First-principles data

Within PET-OMAD-S (machine-learned potential), hafnium(IV) selenide [P63/mmc] (at 2 GPa) (remark: doubtful: it includes the strain energy of another functional's geometry) is found to have an enthalpy relative to the octahedral (1T) structure of 141.1 meV/atom.